When Ba4PdPt3Si4 in R3 is calculated with DFT-PBEsol, the density is 7.75 g/cm³, the energy above competing phases is -1 meV/atom and the states at Fermi level is 0.23 per eV per atom. We ran r2SCAN+rVV10 on ZnGaS2Cl in P-3m1 and found that its density is 3.51 g/cm³, its energy above competing phases is 170 meV/atom and its cohesive energy is 3.32 eV/atom. When Ca2PtHfSi2O10 in P-1 is calculated with DFT-r2SCAN, the density is 5.72 g/cm³ and the cohesive energy is 6.21 eV/atom. We ran r2SCAN+rVV10 on the indium aluminum arsenide InAlAs2 in R3m and found that its density is 4.79 g/cm³, its energy above competing phases is 25 meV/atom and its cohesive energy is 3.59 eV/atom.